DFT results

PBEsol predicts that Ru<sub>2</sub>PtNiAl<sub>4</sub> (P4/mmm, No. 123) has a mean density of states in a window of roughly ±0.4 eV centred on E<sub>F</sub> of 0.319 states/eV per atom. optPBE-vdW predicts that YbPd<sub>2</sub>Si (Pnma, No. 62) has a mean density of states in a window of roughly ±0.4 eV centred on E<sub>F</sub> of 0.377 states/eV per atom. optPBE-vdW predicts that a substitutional Mn impurity at the Ni site in Ti<sub>2</sub>Ni<sub>2</sub>Zn<sub>3</sub> (R-3m, No. 166) (1 out of 8) has a mean density of states in a window of roughly ±0.4 eV centred on E<sub>F</sub> of 0.569 states/eV per atom. PBEsol gives Sc<sub>2</sub>Ru<sub>3</sub>Sn (P-3m1, No. 164) a mean density of states in a window of roughly ±0.4 eV centred on E<sub>F</sub> of 0.772 states/eV per atom. r2SCAN+D3(BJ) gives the neutral Ag vacancy (site 2 of 3) in Ag<sub>5</sub>Al (P4/mmm, No. 123) (calculated in a cell of 24 atoms) a mean density of states in a window of roughly ±0.4 eV centred on E<sub>F</sub> of 0.286 states/eV per atom. HSEsol gives IrPtCo<sub>6</sub>Ni<sub>2</sub> (Pm, No. 6) a mean density of states in a window of roughly ±0.4 eV centred on E<sub>F</sub> of 0.284 states/eV per atom, a spin polarization near E<sub>F</sub> of -19.35 % and a largest atomic spin magnetic moment of 2.167 μB. r²SCAN gives a neutral Pt-on-La antisite defect in La<sub>2</sub>Pt<sub>4</sub>ZnGa<sub>3</sub> (P-4m2, No. 115) (calculated in a cell of 30 atoms) a mean density of states in a window of roughly ±0.4 eV centred on E<sub>F</sub> of 0.541 states/eV per atom. r²SCAN gives a neutral Mg-on-Sn antisite defect in Mg<sub>5</sub>Sn<sub>2</sub> (C2/c, No. 15) (calculated in a cell of 28 atoms) a mean density of states in a window of roughly ±0.4 eV centred on E<sub>F</sub> of 0.325 states/eV per atom. r²SCAN predicts that a substitutional O impurity at the N site in Ti<sub>3</sub>ZnN (P6<sub>3</sub>/mmc, No. 194) (1 out of 6) has a mean density of states in a window of roughly ±0.4 eV centred on E<sub>F</sub> of 0.431 states/eV per atom. HISS predicts that Ti<sub>6</sub>N<sub>5</sub> (C2/m, No. 12) has a mean density of states in a window of roughly ±0.4 eV centred on E<sub>F</sub> of 0.331 states/eV per atom. PBEsol predicts that a neutral Sb-on-Ge antisite defect (site 2 of 2) in La<sub>8</sub>Ge<sub>5</sub>Sb (I-4, No. 82) (calculated in a cell of 28 atoms) has a mean density of states in a window of roughly ±0.4 eV centred on E<sub>F</sub> of 0.668 states/eV per atom. r2SCAN+rVV10 predicts that a neutral Pd-on-Al antisite defect in BaPd<sub>2</sub>Al (R-3m, No. 166) (calculated in a cell of 52 atoms) has a mean density of states in a window of roughly ±0.4 eV centred on E<sub>F</sub> of 0.428 states/eV per atom. HSE06 gives neutral interstitial In in Sr<sub>2</sub>Ag<sub>3</sub>InGa<sub>4</sub> (P-4m2, No. 115) (calculated in a cell of 30 atoms) a mean density of states in a window of roughly ±0.4 eV centred on E<sub>F</sub> of 0.335 states/eV per atom. rMS-RPBEl predicts that MgFeRhPt (F-43m, No. 216) has a mean density of states in a window of roughly ±0.4 eV centred on E<sub>F</sub> of 0.680 states/eV per atom, a spin polarization near E<sub>F</sub> of -67.68 % and a largest atomic spin magnetic moment of 3.377 μB. HSEsol predicts that a neutral Zn-on-C antisite defect in Nb<sub>4</sub>ZnAlC<sub>2</sub> (P-6m2, No. 187) (calculated in a cell of 32 atoms) has a mean density of states in a window of roughly ±0.4 eV centred on E<sub>F</sub> of 0.355 states/eV per atom. HSE06 predicts that Mo substituting for Hf in Hf3N (P6322) (1 in 18) has a mean density of states in a window of roughly ±0.4 eV centred on E<sub>F</sub> of 0.366 states/eV per atom. HSE06 predicts that Mg2VO4 (Fd-3m) has a mean density of states in a window of roughly ±0.4 eV centred on E<sub>F</sub> of 0.000 states/eV per atom and a largest atomic spin magnetic moment of 0.815 μB. PBEsol gives BaIrNiSi<sub>2</sub> (I-4m2, No. 119) a mean density of states in a window of roughly ±0.4 eV centred on E<sub>F</sub> of 0.571 states/eV per atom. r²SCAN predicts that Mo substituting for W (3-fold site) in HfWN2 (P-6) (11.1% Mo) has a mean density of states in a window of roughly ±0.4 eV centred on E<sub>F</sub> of 0.146 states/eV per atom. MS-PBEl predicts that neutral interstitial Ge in MgVGe (P4/nmm, No. 129) (calculated in a cell of 24 atoms) has a mean density of states in a window of roughly ±0.4 eV centred on E<sub>F</sub> of 0.323 states/eV per atom. r2SCAN+rVV10+SOC predicts that Mo2CoNiSi2 (R3m) has a mean density of states in a window of roughly ±0.4 eV centred on E<sub>F</sub> of 0.990 states/eV per atom. HSE06 predicts that a substitutional Sb impurity at the P site in Sc<sub>6</sub>P<sub>2</sub>S<sub>3</sub>O (P-1, No. 2) (1 out of 6) has a mean density of states in a window of roughly ±0.4 eV centred on E<sub>F</sub> of 0.297 states/eV per atom. HSE06 gives a substitutional S impurity at the As site (site 1 of 2) in In<sub>5</sub>N<sub>2</sub>As<sub>3</sub> (Imm2, No. 44) (1 out of 9) a mean density of states in a window of roughly ±0.4 eV centred on E<sub>F</sub> of 0.098 states/eV per atom. r2SCAN+rVV10 gives Ni<sub>3</sub>Au<sub>2</sub>CuSn<sub>6</sub> (P-3m1, No. 164) a mean density of states in a window of roughly ±0.4 eV centred on E<sub>F</sub> of 0.404 states/eV per atom. PBEsol predicts that BaAuP (P63/mmc) has a mean density of states in a window of roughly ±0.4 eV centred on E<sub>F</sub> of 0.193 states/eV per atom. r2SCAN+SOC gives a substitutional Sr impurity at the Sc site in AlB2-type ScB<sub>2</sub> (12.5% Sr substitution) a mean density of states in a window of roughly ±0.4 eV centred on E<sub>F</sub> of 0.283 states/eV per atom. TM gives Zr substituting for Ta (next to 4 Ta and 4 W) in Ta4W3 (R-3m) (1 in 16) a mean density of states in a window of roughly ±0.4 eV centred on E<sub>F</sub> of 0.869 states/eV per atom. HSE06 predicts that a neutral Ni-on-Mg antisite defect in MgNi<sub>4</sub>As<sub>2</sub> (P4<sub>2</sub>/mnm, No. 136) (calculated in a cell of 28 atoms) has a mean density of states in a window of roughly ±0.4 eV centred on E<sub>F</sub> of 0.400 states/eV per atom. r²SCAN gives SrMg<sub>9</sub>Pd<sub>3</sub> (P-1, No. 2) a mean density of states in a window of roughly ±0.4 eV centred on E<sub>F</sub> of 0.423 states/eV per atom. PBEsol gives a substitutional Hf impurity at the Ti site in TiWCo<sub>4</sub> (P-6m2, No. 187) (1 out of 6) a mean density of states in a window of roughly ±0.4 eV centred on E<sub>F</sub> of 1.434 states/eV per atom, a spin polarization near E<sub>F</sub> of -4.29 %, a total spin moment m<sub>s</sub> of the cell of 8.899 μB and a largest atomic spin magnetic moment of 0.621 μB. LDA predicts that a neutral Ca interstitial in Ca4MgAg (P4/mmm) (24-atom cell) has a mean density of states in a window of roughly ±0.4 eV centred on E<sub>F</sub> of 0.886 states/eV per atom. optB86b-vdW gives Co<sub>5</sub>Al<sub>6</sub> (C2/m, No. 12) a mean density of states in a window of roughly ±0.4 eV centred on E<sub>F</sub> of 0.455 states/eV per atom.